compound & system & functional & remark & result \\
\hline
amorphous GeS$_2$ network & reaction S-S + HCl → S-Cl + H-S of one molecule with one S-S bond, one 2.05 Å site chosen for a low transition-state energy, attacked S having 1 S and 1 Ge nearest neighbours, leaving S having 1 S and 1 Ge, at an angle of 100° to the bond & r²SCAN+rVV10 & a learned potential made the glass & zero-point correction to the energy of the molecule beside the bond before it reacts (relative to the free gas and the empty glass) 0.04 eV \\
amorphous Ga$_2$O$_3$ network & reaction Ga-O + H2S → Ga-SH + H-O of one molecule with one Ga-O bond, a single typical 1.85 Å bond between the attacked Ga (bound to 5 O) and the leaving O (bound to 2 Ga, bond angle 126°) & r²SCAN+rVV10 & a learned potential made the glass; other bonds change too & zero-point correction to the energy of the molecule beside the bond before it reacts (relative to the free gas and the empty glass) 0.14 eV \\
a-Si:H with 10 at.% H (H$_{12}$Si$_{108}$ model) & reaction Si-H + NH3 → Si-NH2 + H2 of one molecule with one Si-H bond, attack on Si at one representative 1.5 Å bond, its nearest-neighbour distances being 1.50 Å to H and 2.35, 2.36 and 2.36 Å to Si, with the outgoing H attached to 1 Si & r²SCAN+rVV10 & a learned potential made the glass; some cells of the glass have a lower form & zero-point correction to the energy of the molecule beside the bond before it reacts (relative to the free gas and the empty glass) 0.12 eV; zero-point correction to the reaction energy (from the free gas and the empty glass, with the by-product removed to the gas) -0.15 eV \\
amorphous GeSe$_2$ network & reaction Se-Se + HBr → Se-Br + H-Se of one molecule with one Se-Se bond, at one 2.34 Å bond picked for a low transition state and for a low product, with the attacked Se bonded to 1 Se and 1 Ge, and the leaving Se to 1 Se and 1 Ge at an angle of 101° to the bond & r²SCAN+rVV10 & a learned potential made the glass; counted from a lower form of the glass & zero-point correction to the energy of the molecule beside the bond before it reacts (relative to the free gas and the empty glass) 0.03 eV; zero-point correction to the reaction energy (from the free gas and the empty glass) 0.05 eV \\